{"formula": "(0001)-oriented Hf6 In2 N1 surface", "sg": "P-3m1, trigonal", "case": "10.2 Å slab", "xc": "r2SCAN+SOC", "work function φ [eV]": 4.33}
{"formula": "(100)-oriented Au6 Ni1 Pd1 surface", "sg": "I4/mmm, tetragonal", "case": "6.0 Å slab", "xc": "HISS", "remark": "doubtful", "work function φ [eV]": 5.03}